DFT results

Calculations on CmVO4 (I41/a, no. 88) with r²SCAN+U yield a Λ50 (r2SCAN+U phonon BTE, 600 K) of 21.0 nm and a Γ_4ph/Γ_total of heat-carrying phonons at 600 K (r2SCAN+U, BTE) of 7.9 %.

Calculations on zircon-type uranium orthosilicate with r²SCAN+U yield a Λ50 (r2SCAN+U phonon BTE, 600 K) of 35.5 nm and a Γ_4ph/Γ_total of heat-carrying phonons at 600 K (r2SCAN+U, BTE) of 8.0 %.